Calculated properties

| Compound | Space group | Functional | Result |
|---|---|---|---|
| SrNiSiN | P4/nmm, no. 129 | r2SCAN | bulk modulus K 111 GPa |
| ZnHf₄N₃ | P6₃/mmc, no. 194 | r2SCAN | wavelength of the dip in reflectivity 510 nm; reflectance at the dip 57 % |